A freestanding NW (wire axis ∥ [111], D = 0.81 nm) of ruthenium monoaluminide (RuAl) (#221) (20 atoms per repeat, as Al10Ru10, 300 K, current along the wire) was studied in RPBE on rescaled r²SCAN geometries (remark: not checked against measurements; functionals differ widely on its moments), where its Sharvin conductance equals 2.99 G₀, its ballistic conductance per unit cross-sectional area equals 0.441 ×10¹⁵ S/m², its ballistic conductance per unit area relative to bulk equals 0.326, its σ/σ_bulk in the constant relaxation time approximation with τ = τ_bulk equals 0.112 and its proportion of the ballistic conductance G_bal in the spin channel with the higher transmission equals 50 %.
Within ωB97X-D3(BJ), gaseous AlH3 (name: aluminium trihydride) is found to have a harmonic vibrational frequency of mode 1 of 6 (ascending order) of 718 cm^-1, a harmonic vibrational frequency of mode 2 of 6 (ascending order) of 805 cm^-1, a harmonic vibrational frequency of mode 3 of 6 (ascending order) of 805 cm^-1, a harmonic vibrational frequency of mode 4 of 6 (ascending order) of 1953 cm^-1, a harmonic vibrational frequency of mode 5 of 6 (ascending order) of 1954 cm^-1 and a harmonic vibrational frequency of mode 6 of 6 (ascending order) of 1954 cm^-1.